Simulation summary

Calculations on orthorhombic Y6Ag5Ga [Cmmm] with r2SCAN meta-GGA yield a second-order elastic constant C11 of 117 GPa, a second-order elastic constant C12 of 44.3 GPa, a second-order elastic constant C13 of 55.0 GPa, a second-order elastic constant C22 of 117 GPa, a second-order elastic constant C23 of 54.3 GPa and a second-order elastic constant C33 of 107 GPa.
With r2SCAN meta-GGA, we obtain for tetragonal Ni9Al2Si [P4/mmm] an E_form of -0.43 eV/atom.
Calculations on LiCr3Cl8 [R-3m] with r2SCAN+U+rVV10 yield a Cr 3d partial density of states at the Fermi level per eV per Cr atom of 1.92 and a Cl 3p partial density of states at the Fermi level per eV per Cl atom of 0.37.
Calculations on trigonal RbSnVBr6 [P312] with r2SCAN+U+rVV10 yield an in-plane (ab) electron effective mass of 33 m0.
With r2SCAN meta-GGA, we obtain for monoclinic Zr3NbMn8 [Cm] a second-order elastic constant C11 of 185 GPa, a second-order elastic constant C12 of 24.7 GPa, a second-order elastic constant C13 of 39.5 GPa, a second-order elastic constant C22 of 203 GPa, a second-order elastic constant C23 of 13.6 GPa and a second-order elastic constant C33 of 193 GPa.
Calculations on monoclinic MnTaS4 [C2/m] with r2SCAN+rVV10 yield a rigidity modulus of 24.4 GPa, a Young's modulus E of 60.1 GPa, a Poisson coefficient of 0.23, a mass density of 5.14 g cm⁻³, a K of 31.8 GPa and an elastic anisotropy index Aᵁ of 2.9.
With r2SCAN meta-GGA, we obtain for orthorhombic La3SbO7 [Cmcm] a Sb 5p orbital occupancy per atom of 1.1, an occupied Sb 5p band center relative to the valence band maximum of -4.06 eV, an O 2p orbital occupancy per atom of 4.9 and an occupied O 2p band center relative to the valence band maximum of -1.63 eV.
Calculations on NbWIrPt [Pmmm] with r2SCAN meta-GGA yield an interband imaginary permittivity ε″ at 3 eV of 25 and an interband imaginary permittivity ε″ at 5 eV of 12.
With r2SCAN meta-GGA, we obtain for orthorhombic Ti6RhIr [Cmmm] a net magnetic moment μ of 0.00 μ_B/atom.
With r2SCAN meta-GGA, we obtain for monoclinic Ba3MoO6 [C2/m] an E_form of -2.78 eV/atom.
Calculations on monoclinic Mg2RhSn2 [C2/m] with r2SCAN meta-GGA yield a second-order elastic constant C46 of -1.9 GPa.
Calculations on orthorhombic Ca3BiO3Cl3 [Pnma] with HSE06 hybrid DFT yield a theoretical band gap of 5.34 eV.